Calculated properties

Calculations on the rhombohedral intermetallic Ca2RhZn3 (0001) surface (space group R-3m, No. 166) (half a layer of Rh termination above Ca) with r2SCAN meta-GGA yield a surface energy of 1.00 J m-2. With r2SCAN+rVV10, we obtain for a random mixed crystal of Zr0.857Mo0.143S2 (space group P-3m1, No. 164) a heat of formation of -1.61 eV atom⁻¹.